{"formula": "cubic Pt-Al compound PtAl₂", "sg": "Fm3̄m, no. 225", "case": "Fe impurity, rich limits set by the pure elements or spontaneous vacancies, ignoring other compounds", "xc": "r2SCAN", "remark": "this method missed its lab check", "activation energy for Al-vacancy-mediated diffusion at equilibrium under Pt-rich conditions, referenced to the most stable site [eV]": 2.03, "Q (V_Al mechanism, equilibrium, Al-rich, from the most stable site) [eV]": 4.87}